Calculated properties

r2SCAN predicts that ordered Ge0.5Si0.5S2 (P21/c) has a net magnetic moment μ of 0.00 μ_B/atom.